Simulation summary

| Compound | Space group | Method | Result |
|---|---|---|---|
| Hf2IrN2 | No. 139 | PBEsol | magnetic moment 0.00 Bohr magnetons per atom |
| LaMg8Al4(112) surface | No. 139 | r2SCAN | surface energy σ 0.88 J/m² |